Simulation summary

With harmonic transition-state theory on optB88-vdW//rev-vdW-DF2, we obtain for SiCl2I2(ads) → SiCl2I(ads) + I(ads) on Si-terminated tetragonal WSi2(112) (remark: the same calculation in rev-vdW-DF2 missed its lab check on barriers) a log10 kb (s⁻¹ per site, unit coverages) at 300 °C of 6.3 and a log10 of the fraction of gas-phase collisions with the surface that lead to reaction at 300 °C of 0.0.

With harmonic transition-state theory on RPBE//rev-vdW-DF2, we obtain for the reaction Rh(MeCp)(chd)* → Rh(cyclo[CH2CHCHCHCHCH])(MeCp)* + H* on Rh(211) (chd: 1,3-cyclohexadiene) (remark: a bond is so stretched that an adsorbate may be little more than its pieces; DFT didn't follow the whole path) a log10 kb (s⁻¹ per site, unit coverages) at 300 °C of -6.1.